Task: estimate the r²SCAN+rVV10 result for a neutral Cl vacancy in Cs4ICl3 (Cmmm) (site 4e at 0.25 0.25 0, Cl-rich).
Answer: unrelaxed formation energy E_f 4.77 eV and variation of the total magnetic moment 1 μ_B

Task: estimate the r2SCAN result for a neutral Si vacancy defect (Vac_Si) in Lu2Si2O7 (No. 12) (Si-rich).
Answer: unrelaxed formation energy E_f 16.95 eV

Task: estimate the r2SCAN result for a neutral Sr vacancy defect (Vac_Sr) in SrRuO3 (No. 20) (4a site (0.03, 0, 0), Sr-rich conditions).
Answer: unrelaxed formation energy E_f 6.83 eV and variation of the total magnetic moment 0.7 μ_B

Q: What does r2SCAN give for a neutral O vacancy defect (Vac_O) in sanbornite (BaSi2O5) (lattice site 8d, (x, y, z) = (0.22, 0.05, 0.35), μ_O at the O-rich limit)?
A: The unrelaxed formation energy E_f is 6.65 eV and the variation of the total magnetic moment is 0.0 μ_B.

Q: What does r2SCAN give for a neutral Si vacancy defect (Vac_Si) in Nb3Si (No. 82) (Si-rich)?
A: The unrelaxed formation energy E_f is 4.38 eV and the variation of the total magnetic moment is 0.0 μ_B.

Q: What does r²SCAN+rVV10 give for a neutral S vacancy defect (Vac_S) in ordered HgSe0.8S0.2 (No. 160) (S-rich) (remark: ends as Hg on S's site beside a vacancy of Hg)?
A: The unrelaxed formation energy E_f is 2.68 eV.

Task: estimate the r2SCAN result for a neutral Mn vacancy defect (Vac_Mn) in Zr5MnSb3 (No. 189) (Mn-rich).
Answer: unrelaxed formation energy E_f 0.40 eV and variation of the total magnetic moment 4.3 μ_B

Task: estimate the r2SCAN result for a neutral Ru vacancy defect (Vac_Ru) in LaRu2Si2 (No. 139) (Ru-rich).
Answer: unrelaxed formation energy E_f 2.84 eV and variation of the total magnetic moment 0.0 μ_B

Task: estimate the r2SCAN result for a neutral O vacancy defect (Vac_O) in Ag6SiO4(SeO4) (No. 141) (O-rich environment, lattice site 16h, frac. coords 0 0.06 0.43).
Answer: unrelaxed formation energy E_f 1.38 eV and variation of the total magnetic moment 0.0 μ_B

Q: What does r2SCAN give for a neutral N vacancy defect (Vac_N) in ordered MgGe0.5Si0.5N2 (No. 31) (Wyckoff position 4b (0.24, 0.81, 0.09), in the N-rich limit)?
A: The unrelaxed formation energy E_f is 4.38 eV and the variation of the total magnetic moment is 1 μ_B.

Q: What does r²SCAN+rVV10 give for a neutral Al vacancy defect (Vac_Al) in ordered Ga0.25Al0.75Sb (No. 215) (Al-rich)?
A: The unrelaxed formation energy E_f is 3.33 eV.

Task: estimate the r2SCAN result for a neutral Zn vacancy defect (Vac_Zn) in wurtzite-stannite Ag2ZnGeS4 (Zn-rich).
Answer: unrelaxed formation energy E_f 3.54 eV and variation of the total magnetic moment 0.0 μ_B

Q: What does r2SCAN give for a neutral Sr vacancy in SrN (C2/m) (site 4i at 0.35 0 0.11, Sr-rich)?
A: The unrelaxed formation energy E_f is 4.61 eV and the variation of the total magnetic moment is 2 μ_B.

Q: What does r2SCAN give for a neutral F vacancy defect (Va_F) in strontium vanadate fluorapatite (Sr5V3O12F) (F-rich)?
A: The unrelaxed formation energy E_f is 6.67 eV and the variation of the total magnetic moment is 1 μ_B.

Q: What does r2SCAN give for a neutral vanadium vacancy defect (Va_V) in ZrVSi (No. 129) (V-rich)?
A: The unrelaxed formation energy E_f is 3.04 eV and the variation of the total magnetic moment is 1.3 μ_B.

Q: What does r2SCAN give for a neutral O vacancy defect (Vac_O) in ordered Ga0.5Al1.5O3 (No. 148) (18f position, fractional coordinates 0.01, 0.71, 0.37, oxygen-rich environment)?
A: The unrelaxed formation energy E_f is 6.85 eV and the variation of the total magnetic moment is 0.0 μ_B.

Task: estimate the r2SCAN result for a neutral Ga vacancy in Ga2S3 (Imm2) (Ga-rich).
Answer: unrelaxed formation energy E_f 5.12 eV

Task: estimate the r2SCAN result for a neutral S vacancy in rock-salt YS (Fm-3m) (S-rich).
Answer: unrelaxed formation energy E_f 4.64 eV

Task: estimate the r2SCAN result for a neutral Mg vacancy defect (Vac_Mg) in SmMgPt (No. 189) (Mg-rich).
Answer: unrelaxed formation energy E_f 1.59 eV and change in the non-4f part of the net moment 0.0 μ_B

Task: estimate the r²SCAN+rVV10 result for a neutral S vacancy in WMoS4 (Cmm2) (site 4e at 0 0.12 0.33, S-rich).
Answer: unrelaxed formation energy E_f 3.32 eV and variation of the total magnetic moment 0.0 μ_B

Q: What does r²SCAN+rVV10 give for a neutral S vacancy defect (Vac_S) in SO3 (No. 14) (S-rich)?
A: The unrelaxed formation energy E_f is 11.96 eV and the variation of the total magnetic moment is 0.0 μ_B.

Q: What does r2SCAN give for a neutral Mg vacancy defect (Vac_Mg) in BaMgRhIn3 (No. 51) (Mg-rich)?
A: The unrelaxed formation energy E_f is 1.95 eV and the variation of the total magnetic moment is 0.0 μ_B.

Q: What does r2SCAN give for a neutral H vacancy defect (Vac_H) in LiH2C5O4 (No. 2) (Wyckoff 2i, x = 0.35, y = 0.44, z = 0.33, hydrogen-rich growth)?
A: The unrelaxed formation energy E_f is 2.68 eV and the variation of the total magnetic moment is 1 μ_B.

Q: What does r2SCAN give for a neutral vanadium vacancy defect (Va_V) in V3B4 (No. 71) (2a site (0, 0, 0), V-rich conditions)?
A: The unrelaxed formation energy E_f is 3.67 eV and the variation of the total magnetic moment is 0.0 μ_B.

Q: What does r2SCAN give for a neutral Cu vacancy defect (Vac_Cu) in Cu5Sc5O13 (No. 1) (1a site (0.75, 0.02, 0.44), Cu-rich conditions)?
A: The unrelaxed formation energy E_f is 2.60 eV and the variation of the total magnetic moment is 1 μ_B.

Task: estimate the r2SCAN result for a neutral In vacancy defect (Vac_In) in LaIrIn5 (No. 123) (Wyckoff 4i, x = 0, y = 0.5, z = 0.31, indium-rich growth).
Answer: unrelaxed formation energy E_f 1.87 eV and variation of the total magnetic moment 0.0 μ_B

Task: estimate the r2SCAN result for a neutral Mo vacancy defect (Vac_Mo) in Chevrel-phase Mo3S4 (Mo-rich).
Answer: unrelaxed formation energy E_f 3.03 eV and variation of the total magnetic moment 0.0 μ_B

Task: estimate the r2SCAN result for a neutral Nb vacancy defect (Vac_Nb) in NbRh (No. 123) (Nb-rich).
Answer: unrelaxed formation energy E_f 2.85 eV and variation of the total magnetic moment 0.0 μ_B

Task: estimate the r2SCAN result for a neutral Sb vacancy in OsSbSe (P21/c) (Sb-rich).
Answer: unrelaxed formation energy E_f 4.46 eV and variation of the total magnetic moment 1 μ_B

Task: estimate the r²SCAN+rVV10 result for a neutral Se vacancy defect (Vac_Se) in ordered ZnTe0.5Se0.5 (No. 115) (Se-rich).
Answer: unrelaxed formation energy E_f 4.59 eV and variation of the total magnetic moment 0.0 μ_B

Q: What does r2SCAN give for a neutral N vacancy defect (Vac_N) in YTa3N6 (No. 11) (lattice site 2e, (x, y, z) = (0.47, 0.25, 0.1), at the N-rich chemical potential)?
A: The unrelaxed formation energy E_f is 1.96 eV.

Task: estimate the r²SCAN+rVV10 result for a neutral N vacancy defect (Vac_N) in C2H6ClCuN7 (No. 14) (lattice site 4e, (x, y, z) = (0.12, 0.56, 0.59), at the N-rich chemical potential).
Answer: unrelaxed formation energy E_f -0.90 eV and variation of the total magnetic moment 1 μ_B